| Compound | Symmetry | Method | Debye temperature from elastic wave velocities [K] |
|---|---|---|---|
| Rb2MgSiTe4 | I-42m | BLYP | 121.8 |
| HfThBr8 | I-4m2 | PBEsol | 197.1 |
| Ta4Pt | C2/m | PET-OMat-S (machine-learned potential) | 247.9 |
| Cs2K3NaH4Cl2 | C2 | PBEsol | 146.2 |